Calculated properties

## MgTi5Co4 in P4/mmm
DFT (r2SCAN) results
formation energy from the elements: -0.27 eV per atom

## In9Fe2Ba in P6/mmm
DFT (r2SCAN) results
logarithmic derivative of the magnetic moment with respect to volume: 1.52
bulk modulus (K): 47.8 GPa

## Ba2ErCl7 in P21/c
r2SCAN+rVV10 shifted to the HSE06 gap results
remark: 4f levels left out
direct absorption onset at α = 1 μm⁻¹: 6.39 eV
calculated E_onset − Eg: 0.07 eV
direct absorption onset at α = 10 μm⁻¹: 6.76 eV
absorption coefficient at 589 nm from direct transitions: 0.00 per μm
photovoltaic efficiency limit of a 0.5 μm film from direct optical transitions: 0.0 %

## NpLi5N4 in Immm
DFT (r2SCAN) results
electron effective mass me* along the a direction: 2.6 mₑ
electron effective mass along b: 5.3 mₑ
c-axis electron effective mass: 17 mₑ

## CrSc2Rb3Te6 in C2/m
r2SCAN+rVV10 results
average volume of rubidium atoms by Bader partitioning: 29.1 Å^3
average volume of scandium atoms by Bader partitioning: 12.0 Å^3
average volume of chromium atoms by Bader partitioning: 13.0 Å^3
average volume of tellurium atoms by Bader partitioning: 44.6 Å^3

## Au2Pt5La4 in P2/m
DFT (r2SCAN) results
density of states at the Fermi level with spin-orbit coupling: 0.42 per eV per atom

## RbBiCrI6 in C2
r2SCAN+U+rVV10 results
effective mass of electrons: 8.60 mₑ

## Zr2UNa2Se6 in C2/m
r2SCAN+rVV10 results
calculated VBM–CBM gap: 0.00 eV

## TiPd6Al in P4/mmm
DFT (r2SCAN) results
ε1 at 633 nm: 5.9
imaginary part of the relative permittivity at 633 nm: 46

## NiTi6N4 in Cmcm
DFT (r2SCAN) results
volume: 10.9 Å^3/atom

## NiSc6Si2 in P-62m
DFT (r2SCAN) results
mean imaginary part of the interband dielectric function from 800 to 2500 nm: 29

## C21H14BrNO in P-1
hybrid DFT (HSE06) results
calculated smallest direct band-gap energy Eg,dir: 2.31 eV
bandgap calculated with spin–orbit coupling (SOC): 2.28 eV

## ordered MgTe0.75S0.25 in Pmn21
r2SCAN+rVV10 results
principal EFG component Vzz at the S site: 0.43 ×10²¹ V/m²
EFG asymmetry parameter η at the S site: 0.74
magnitude of the S quadrupole coupling constant: 0.718 MHz
highest pure quadrupole resonance frequency of sulfur: 0.390 MHz

## Pr2Ge2O7 in P1
DFT (r2SCAN) results
remark: 4f levels left out
convex hull distance ΔE_hull: 0.0 meV atom⁻¹
density: 5.83 g/cc

## PbRb2Si2O7 in C2/c
DFT (r2SCAN) results
principal EFG component Vzz at the Rb site: -2.55 ×10²¹ V/m²
EFG asymmetry parameter η at the Rb site: 0.73
magnitude of the Rb quadrupole coupling constant: 8.24 MHz
highest pure quadrupole resonance frequency of rubidium: 4.47 MHz
principal EFG component Vzz at the Pb site: 11.4 ×10²¹ V/m²
EFG asymmetry parameter η at the Pb site: 0.18

## ordered Ba0.8Sr0.2H2 in R-3m
DFT (r2SCAN) results
convex hull distance ΔE_hull: 46 meV atom⁻¹
cohesion energy: 2.82 eV per atom
density: 3.53 g/cc